First-principles data

At the ωB97M-V//ωB97X-D3(BJ) level, gaseous HfF4(CO) (name: carbonyltetrafluorohafnium) shows a C-centred 2p character of the orbital holding the additional electron in the structurally relaxed anion of 49 %, an O-centred 2p character of the orbital holding the additional electron in the structurally relaxed anion of 23 %, a Hf-centred 5d character of the orbital holding the additional electron in the structurally relaxed anion of 17 %, a weight of the relaxed anion's excess-electron orbital outside the span of the occupied free-atom shells of 6 % and an excess-electron orbital RMS radius (optimised anion) of 1.6 Å. At the ωB97M-V//ωB97X-D3(BJ) level, gaseous Ni(CO)2(PH3) (name: dicarbonyl(phosphine)nickel) shows a C-centred 2p character of the orbital holding the additional electron in the structurally relaxed anion of 51 %, an O-centred 2p character of the orbital holding the additional electron in the structurally relaxed anion of 18 %, a P-centred 3p character of the orbital holding the additional electron in the structurally relaxed anion of 8 %, a H-centred 1s character of the orbital holding the additional electron in the structurally relaxed anion of 7 %, a weight of the relaxed anion's excess-electron orbital outside the span of the occupied free-atom shells of 16 % and an excess-electron orbital RMS radius (optimised anion) of 2.4 Å. At the ωB97M-V//ωB97X-D3(BJ) level, gaseous Ir(EtCp)(C2H4)2 (name: (ethylcyclopentadienyl)bis(ethylene)iridium) (remark: the ion is at best metastable) shows a C-centred 2p character of the orbital holding the additional electron in the structurally relaxed anion of 48 %, an Ir-centred 5d character of the orbital holding the additional electron in the structurally relaxed anion of 39 %, a weight of the relaxed anion's excess-electron orbital outside the span of the occupied free-atom shells of 5 % and an excess-electron orbital RMS radius (optimised anion) of 2.3 Å. At the ωB97M-V//ωB97X-D3(BJ) level, gaseous Ni(CO)2(N2) (name: dicarbonyl(dinitrogen)nickel) shows a C-centred 2p character of the orbital holding the additional electron in the structurally relaxed anion of 46 %, a N-centred 2p character of the orbital holding the additional electron in the structurally relaxed anion of 23 %, an O-centred 2p character of the orbital holding the additional electron in the structurally relaxed anion of 16 %, a weight of the relaxed anion's excess-electron orbital outside the span of the occupied free-atom shells of 15 % and an excess-electron orbital RMS radius (optimised anion) of 2.4 Å. According to ωB97M-V//ωB97X-D3(BJ), gaseous c-C5F10 (name: decafluorocyclopentane) has a C-centred 2p character of the orbital holding the additional electron in the structurally relaxed anion of 52 %, a F-centred 2p character of the orbital holding the additional electron in the structurally relaxed anion of 32 %, a F-centred 2s character of the orbital holding the additional electron in the structurally relaxed anion of 8 %, a weight of the relaxed anion's excess-electron orbital outside the span of the occupied free-atom shells of 9 % and an excess-electron orbital RMS radius (optimised anion) of 2.0 Å. According to ωB97M-V//ωB97X-D3(BJ), gaseous Rh(hfac)(C2H4)2 (name: bis(ethylene)(hexafluoroacetylacetonato)rhodium) has a C-centred 2p character of the orbital holding the additional electron in the structurally relaxed anion of 60 %, an O-centred 2p character of the orbital holding the additional electron in the structurally relaxed anion of 30 %, a F-centred 2p character of the orbital holding the additional electron in the structurally relaxed anion of 4 %, a weight of the relaxed anion's excess-electron orbital outside the span of the occupied free-atom shells of 4 % and an excess-electron orbital RMS radius (optimised anion) of 2.0 Å. According to ωB97M-V//ωB97X-D3(BJ), gaseous Zn(OH)(hfac) (name: (hexafluoroacetylacetonato)(hydroxo)zinc) has a C-centred 2p character of the orbital holding the additional electron in the structurally relaxed anion of 62 %, an O-centred 2p character of the orbital holding the additional electron in the structurally relaxed anion of 28 %, a F-centred 2p character of the orbital holding the additional electron in the structurally relaxed anion of 5 %, a weight of the relaxed anion's excess-electron orbital outside the span of the occupied free-atom shells of 4 % and an excess-electron orbital RMS radius (optimised anion) of 2.0 Å. According to ωB97M-V//ωB97X-D3(BJ), gaseous CuCl(vtms) (name: chloro(vinyltrimethylsilane)copper) has a C-centred 2p character of the orbital holding the additional electron in the structurally relaxed anion of 72 %, a Cu-centred 3d character of the orbital holding the additional electron in the structurally relaxed anion of 9 %, a Cu-centred 4s character of the orbital holding the additional electron in the structurally relaxed anion of 4 %, a weight of the relaxed anion's excess-electron orbital outside the span of the occupied free-atom shells of 7 % and an excess-electron orbital RMS radius (optimised anion) of 2.0 Å. At the ωB97M-V//ωB97X-D3(BJ) level, gaseous Ni(CO)3(PMe3) (name: tricarbonyl(trimethylphosphine)nickel) (remark: the ion is at best metastable) shows a C-centred 2p character of the orbital holding the additional electron in the structurally relaxed anion of 58 %, an O-centred 2p character of the orbital holding the additional electron in the structurally relaxed anion of 25 %, a weight of the relaxed anion's excess-electron orbital outside the span of the occupied free-atom shells of 11 % and an excess-electron orbital RMS radius (optimised anion) of 2.4 Å. At the ωB97M-V//ωB97X-D3(BJ) level, gaseous CH3 (name: methyl radical) shows a C-centred 2p character of the orbital holding the additional electron in the structurally relaxed anion of 89 %, a C-centred 2s character of the orbital holding the additional electron in the structurally relaxed anion of 7 % and an excess-electron orbital RMS radius (optimised anion) of 1.6 Å. According to ωB97M-V//ωB97X-D3(BJ), gaseous MnMe(CO)2 (name: dicarbonyl(methyl)manganese) (remark: spin-contaminated) has a C-centred 2p character of the orbital holding the additional electron in the structurally relaxed anion of 45 %, an O-centred 2p character of the orbital holding the additional electron in the structurally relaxed anion of 25 %, a Mn-centred 3d character of the orbital holding the additional electron in the structurally relaxed anion of 24 %, a weight of the relaxed anion's excess-electron orbital outside the span of the occupied free-atom shells of 6 % and an excess-electron orbital RMS radius (optimised anion) of 1.8 Å. At the ωB97M-V//ωB97X-D3(BJ) level, gaseous C4H2 (name: butadiyne) (remark: the ion is at best metastable) shows a C-centred 2p character of the orbital holding the additional electron in the structurally relaxed anion of 83 %, a C-centred 2s character of the orbital holding the additional electron in the structurally relaxed anion of 7 %, a H-centred 1s character of the orbital holding the additional electron in the structurally relaxed anion of 6 %, a weight of the relaxed anion's excess-electron orbital outside the span of the occupied free-atom shells of 4 % and an excess-electron orbital RMS radius (optimised anion) of 2.3 Å.